Simulation summary

- TiMoN2 (I41/amd): MS1 calculated bandgap 0.00 eV